## amorphous In-Ga-Zn-O (In:Ga:Zn = 10:1:1), In atom (bonded to 6 O; 3.89 Å from the defect) at interstitial H (charge -1; as a hydroxyl; nearest metals Ga at 2.7 Å, Zn at 2.7 Å, In at 2.8 Å, In at 3.0 Å and In at 3.2 Å)
r2SCAN results
remark: not checked against measurements; a learned potential made the glass; it may ionize in a larger cell; metals trap two of the electrons, and in HSE06 such forms are almost never as stable as charge +1; includes a lasting rearrangement of the glass; without the cell's charged background, about 0.2 eV higher per unit of positive charge; with the core hole its sign may differ
In 1s binding energy shift without final-state effects, relative to the In average in the defect-free film: -0.34 eV
initial-state ΔBE(In 1s) vs. the same atom without the defect: -0.14 eV

## Br-adsorbed Al(100) (θ = 0.8 Br/nm², initially adsorbate-free surface), reaction Br(g) → Br(surface), surface area of 1.27 nm² per cell
r2SCAN+rVV10 results
remark: this method missed its lab check
average reaction energy from zero to this coverage: -3.04 eV

## diamond (C), Co_{C}, -2 charge state with 3 unpaired e⁻, excluding scattering by free carriers
PBEsol (partly with r2SCAN force constants) + T-matrix and Boltzmann transport results
remark: the same calculation in r2SCAN missed its lab check on dopants that give free carriers; leaves out scattering by the defect's spin or reorientation; from a small supercell, whose images affect the defect strongly
lattice thermal conductivity κL (300 K, 1e17 defects/cm³): 2290 W/mK
κ_lat(300 K) at a defect concentration of 1×10¹⁸ cm⁻³: 2140 W/mK
κL at 300 K with 1 × 10¹⁹ defects/cm³: 1510 W/mK
κph (T = 300 K, N_def = 1 × 10²⁰ cm⁻³): 579 W/mK

## shorted parallel-plate capacitor made of (0001)-oriented WZ Ga0.67Sc0.33N and (001)-oriented, rhodium-terminated RhAl electrodes, 8 cation monolayers, alloy ordered with zigzag chains of the minor cation, misfit taken up by straining the CsCl-type RhAl, atomically abrupt interfaces, no domain walls
r2SCAN+rVV10 results
remark: the same calculation in HSE06 missed its lab check
electron injection barrier at the electrode from which the polarization points away: 2.25 eV
Schottky barrier for electrons ΦBn (P toward the contact): 1.75 eV
Schottky barrier for holes ΦBp (P away from the contact): 1.22 eV
hole Schottky barrier height with polarization pointing toward the interface: 1.71 eV

## the aqueous oxidation of the Si-H bond of Si(SiH3)2(OH)-H (a cluster model of silicon) by H2O2 with F⁻, 3 further explicit waters, etchant at 1 mol/L, its parts already together, multistep oxidation
DLPNO-CCSD(T)/CBS//B3LYP-D4 plus ωB97M-V/SMD solvation results
remark: this method missed its lab check
ΔGRC relative to isolated reactants (T = 25 °C): 15.3 kJ mol⁻¹
G(adduct intermediate) − G(separated reactants) at 25 °C: 48.0 kJ mol⁻¹
TS2 free energy relative to the sum of the isolated reactants (H-O forms as Si-H and O-O break with H transfer, T = 25 °C): 87.3 kJ mol⁻¹
relative Gibbs energy of the post-reaction complex (25 °C, separated reactants as zero): -429.9 kJ mol⁻¹

## lanthanum-doped ZrO2, antipolar orthorhombic phase (Pbca), 6.25% of cation sites doped, 1.56% of oxygen sites vacant as compensation, epitaxial constraint: polar phase (001), biaxial strain 0%, orientation of lowest energy for this phase, 1 SQS, Zr30La2O63
LDA results
remark: not checked against measurements
smallest pseudocubic lattice constant: 5.041 Å
bpc (apc ≤ bpc ≤ cpc): 5.063 Å
pseudocubic long-axis length: 5.239 Å

## cubic ordered In0.25Al0.75P [No. 215], Cl_{i}, atomically ordered alloy
r2SCAN results
shortest Cl–P separation, defect charge +1: 2.15 Å
shortest Cl–Al separation, defect charge -1: 2.35 Å

## fluorinated wurtzite ZnO (10-10) surface carrying 11.9 F atoms per nm², etch step HF(g) → F (on 3 Zn) + H (on 1 O), with the surface's O-Zn parted (HF splitting its H-F bond, starting over Zn and O), simulation cell of 1.34 nm²
r2SCAN+rVV10 results
remark: not checked against measurements; a higher saddle may lie on the way; a lower path may exist; the saddle covers only a later part of the step; the saddle covers only part of the step; the surface is metastable, as it has a lower form
reverse activation barrier: 0.26 eV

## amorphous indium zinc oxide with an atomic In:Zn ratio of 1:1, O atom (bonded to 2 In and 2 Zn at 2.01 to 2.28 Å), pristine structure from quench run 6
r2SCAN with semicore states results
remark: such values missed their lab check; a learned potential made the glass
C_Q(¹⁷O): 1.61 MHz

## amorphous gallium zinc oxide with an atomic Ga:Zn ratio of 5:1, O atom (bonded to 3 Ga; 3.00 Å from the defect) at an O vacancy (charge 0; the missing O was bonded to 3 Ga; nearest metals Ga at 1.5 Å, Ga at 1.6 Å, Ga at 2.2 Å, Ga at 3.1 Å and Zn at 3.5 Å)
LAK on r2SCAN geometries results
remark: such values missed their lab check; a learned potential made the glass
C_Q(¹⁷O): 3.46 MHz

## GaMe3 adsorbed on fluorinated anatase TiO2(001), with 4.7 terminal F per nm², molecular adsorption, coverage 0.78 nm⁻²
r2SCAN+rVV10 results
remark: not checked against measurements; the real surface's reconstruction is left out
adsorption energy (negative if bound): -0.91 eV

## α-cristobalite SiO2(101) surface with 4.9 single silanol groups per nm², band of the antisymmetric Si-O stretch of O bonded to two Si (one mode per cell) at the reacting site before the step O-SiMe3* + ZrCp(NMe2)3 → O-Zr(C5H5)(NMe2)2* + SiMe3(NMe2) (earlier: SiMe3(NMe2) binds at O-H and loses NMe2 as HNMe2), in-plane cell area of 1.6 nm²
PBEsol results
remark: not checked against measurements; rough, from few k-points
absolute IR intensity A per cell (E ∥ surface, both directions summed): 14 km/mol

## amorphous In-Ga-Zn oxide (In:Ga:Zn = 3:1:2), Ga atom (bonded to 4 O; to 5 O without the defect; 2.00 Å from the defect) at an O vacancy (charge +2; the missing O was bonded to 1 In, 1 Ga and 1 Zn; nearest metals Zn at 1.8 Å, Ga at 2.0 Å, In at 2.6 Å, In at 3.3 Å and In at 3.4 Å)
HSE06 on r2SCAN geometries results
remark: such values missed their lab check; a learned potential made the glass; the structure isn't a minimum in HSE06
quadrupole interaction constant C_Q of the ⁷¹Ga nucleus: 20.7 MHz

## baddeleyite-type HfO2, Li_{i}-Si_{Hf} associate, charge 0, spin 1/2, about C1 symmetry, nucleus: O with 1 Si at 1.67 Å and 2 Hf at 2.14 to 2.15 Å, 1.67 Å from the atom with the most spin
DD-PBE0 on HSE06 geometries results
remark: this charge is never the stable one
isotropic ¹⁷O hyperfine constant A_iso: -27.9 MHz
¹⁷O anisotropic hfi parameter (A∥ − a)/2: -8.78 MHz
nuclear quadrupole coupling constant of ¹⁷O: 2.72 MHz
net unpaired spin inside the atomic Voronoi polyhedron: 0.049 electrons

## 4H-SiC, F_{C}-Al_{Si} associate, 4H polytype, charge +1, spin 1/2, on the hexagonal site of Si and the quasi-cubic site of C, about Cs symmetry, nucleus: Si with 4 C at 1.87 to 1.89 Å, 3.08 Å from the atom with the most spin
DD-PBE0 on HSE06 geometries results
remark: this charge is never the stable one
net unpaired spin inside the atomic Voronoi polyhedron: 0.010 electrons

## Ni3Si [Pm-3m], Br trapped at a vacancy of Ni, Br next to 11 Ni and 1 Si, one Si atom moved from its own site to a site of Ni, including the vacancy's formation, Br taken from Br2 gas, removed Ni referred to the pure element
r2SCAN+rVV10 on rescaled r2SCAN geometries results
remark: not checked against measurements
dissolution energy neglecting zero-point vibrations: 4.65 eV
solution energy E_sol with r²SCAN ZPE: 4.67 eV

## gas-phase reaction SiHCl2OCH3 + CH3OH → SiHCl(OCH3)2 + HCl
transition-state theory with Eckart tunneling on ωB97M-V//ωB97X-D3(BJ) results
remark: this method missed its lab check on rates; part of the path wasn't followed, so the barrier may be higher
log10 of the high-pressure-limit rate constant (cm³ molecule⁻¹ s⁻¹) at 100 °C: -21.6
log10 of the high-pressure-limit rate constant (cm³ molecule⁻¹ s⁻¹) at 200 °C: -20.1
log10 of the high-pressure-limit rate constant (cm³ molecule⁻¹ s⁻¹) at 300 °C: -19.2
log10 of the high-pressure-limit rate constant (cm³ molecule⁻¹ s⁻¹) at 400 °C: -18.5

## amorphous In-Ga-Zn-O (In:Ga:Zn = 3:2:1), O atom (bonded to 1 In, 1 Ga and 2 Zn; 2.83 Å from the defect) at interstitial H (charge -1; as H on metal; nearest metals Zn at 1.7 Å, Zn at 1.8 Å, Ga at 3.1 Å, Zn at 3.1 Å and Ga at 3.2 Å)
r2SCAN results
remark: such values missed their lab check; a learned potential made the glass; usually not the lowest form at this charge
C_Q(¹⁷O): -4.37 MHz
asymmetry parameter of the nuclear quadrupole interaction: 0.34

## wurtzite Al0.86B0.14N(0001) film sandwiched between two Ta(111) electrodes under short-circuit boundary conditions, 8 cation planes thick, ordered alloy with zigzag chains of the rarer cation, bcc Ta strained to fit the film, single domain, planes counted from the interface that the polarization points away from
r2SCAN+rVV10 results
remark: not checked against measurements; an electrode reconstructed; an interface reacted
out-of-plane polar cation–anion displacement δz in cation plane 1: 0.59 Å
out-of-plane polar cation–anion displacement δz in cation plane 2: 0.55 Å
out-of-plane polar cation–anion displacement δz in cation plane 3: 0.55 Å
out-of-plane polar cation–anion displacement δz in cation plane 4: 0.55 Å
out-of-plane polar cation–anion displacement δz in cation plane 5: 0.55 Å
out-of-plane polar cation–anion displacement δz in cation plane 6: 0.56 Å

## MgO [Fm-3m], S on O's site, charge +1, spin 1/2, about D2h symmetry, nucleus: S with 6 Mg at 2.31 to 2.33 Å, part of the defect and with the most spin
DD-PBE0 on HSE06 geometries results
remark: the isotropic part lacks core polarization
³³S hfcc a_iso: 4.54 MHz
dipolar part T of the ³³S hyperfine tensor (A∥ = A_iso + 2T): 60.4 MHz

## HfSiO4 [I41/amd], Fe migration by the interstitial mechanism, path: the lowest for long-range travel along one line, charge +3
PBEsol results
remark: the supercell may bias an open shell's anisotropy; not checked against measurements
lowest principal value of the elastic dipole difference, saddle point minus orientation-averaged ground state (positive = expansive): -2.2 eV
middle principal value of the elastic dipole difference between the transition state and the orientational average of the ground state, positive for expansion: 1.3 eV
largest principal value of the saddle-point elastic dipole tensor relative to the orientationally averaged ground-state dipole tensor (positive for lattice expansion): 3.4 eV

## Cr monomer on Ag(100)
transition-state theory on r2SCAN+rVV10 results
remark: this method missed its lab check on barriers; the prefactor is assumed, and may be tenfold off
surface exchange rate per path for the adatom at 25 °C: 15 s⁻¹
surface exchange rate per path for the adatom at 100 °C: 2900 s⁻¹
surface exchange rate per path for the adatom at 250 °C: 1.2e+06 s⁻¹
surface exchange rate per path for the adatom at 400 °C: 3.3e+07 s⁻¹

## tetragonal WSi2 [No. 139], Rh diffusing by the vacancy mechanism, at a W lattice site with a paired W vacancy, rich limits bounded by the pure elements or by spontaneously forming vacancies, no competing compounds included
PBEsol on r2SCAN geometries results
remark: the same calculation in r2SCAN missed its lab check; may not be converged with the cell's size; an upper bound; diffusion in real samples may be far faster
Ea for diffusion, equilibrium cv, W-rich: 9.59 eV
Ea for diffusion, equilibrium cv, Si-rich: 8.25 eV

## the reaction HCOOH* → HCOO* + H* on Mo(110) precovered with 10.7 CO per nm², 1.12 nm² cell
optB88-vdW//rev-vdW-DF2 results
remark: not checked against measurements
ΔE of reaction with adsorbates at infinite separation: -0.89 eV